DFT results

LDA gives Ni2O3 (R-3c) a calculated Eg of 0.00 eV.

PBEsol predicts that a neutral C-site vacancy (V_{C}) in Ti2CN (P4/mmm, no. 123) (calculated in a cell of 32 atoms) has an average outward displacement of the defect's nearest neighbors of 0.086 angstrom and a largest displacement of a host atom of 0.092 angstrom.

LDA gives the (010) surface of PdNiGeSi (Pmn21) (5.5 Å film) a mean NN distance of 2.323 angstrom, a film thickness measured between the outermost atomic centers of 4.535 angstrom and a shortest interatomic contact of 2.246 angstrom.

r2SCAN+D3(BJ) gives a 2D sheet of PtSnZr2S8 (C2/m, no. 12) (2-layer) a cleavage energy Ecl of 0.32 J m-2.